First-principles data

crystal, space group, case, functional, remark, result
RuLaCa₂O₆, No. 7, -, PBEsol+DMFT, not the ground state, largest lasting moment of a d shell in the paramagnet 2.401 μB; largest instantaneous moment of a d shell 2.706 μB
GaFeRuMn, No. 160, -, PBEsol+DMFT, -, largest lasting moment of a d shell in the paramagnet 2.685 μB; largest instantaneous moment of a d shell 3.047 μB
Fe₁₃Ge₃, No. 221, "substitutional Bi impurity at the Fe site (site 2 of 4), site fraction 1/26", PBEsol+DMFT, -, largest lasting moment of a d shell in the paramagnet 2.403 μB; largest instantaneous moment of a d shell 2.646 μB
CoIr₂, No. 139, "(001)-oriented surface, 10.9 Å thick film", PBEsol+DMFT, -, largest lasting moment of a d shell in the paramagnet 0.573 μB; largest instantaneous moment of a d shell 1.598 μB; mass enhancement of the quasiparticles 1.399
CoMgO₃, No. 148, -, PBEsol+DMFT, -, largest lasting moment of a d shell in the paramagnet 0.970 μB; largest instantaneous moment of a d shell 1.544 μB
FeW₂Ta₃, No. 123, "neutral Fe antisite on the Ta site (8-fold site), 24-atom simulation cell", PBEsol+DMFT, -, largest lasting moment of a d shell in the paramagnet 0.956 μB; largest instantaneous moment of a d shell 2.037 μB
hollandite-type Cr₄KO₈, -, -, PBEsol+DMFT, -, largest lasting moment of a d shell in the paramagnet 2.179 μB; largest instantaneous moment of a d shell 2.523 μB
VZrHfS₆, No. 149, "freestanding sheet, thickness 1 layer", PBEsol+DMFT, -, largest lasting moment of a d shell in the paramagnet 1.107 μB; largest instantaneous moment of a d shell 1.886 μB; mass enhancement of the quasiparticles 2.147